Calculated properties

Within vdW-DF2, ZnAgMg2Ba (I4mm, #107) is found to have a near-Fermi-level density of states (DOS, window half-width ≈ 0.4 eV) of 0.644 states/eV per atom.
Zn2Ca2Sr3Ba5 (Imm2, #44) was studied in MS-B86bl, where its near-Fermi-level density of states (DOS, window half-width ≈ 0.4 eV) equals 1.216 states/eV per atom.
A neutral Cu vacancy (site 1 of 2) in La4Cu3S4O4 (Fmm2) (30-atom cell) was studied in PBEsol (remark: doubtful: it relaxed to a cell whose proportions differ from the given one's by over 8%), where its near-Fermi-level density of states (DOS, window half-width ≈ 0.4 eV) equals 0.427 states/eV per atom.
VTi2CN2 (I4/mmm, #139) was studied in r²SCAN+rVV10, where its near-Fermi-level density of states (DOS, window half-width ≈ 0.4 eV) equals 0.406 states/eV per atom.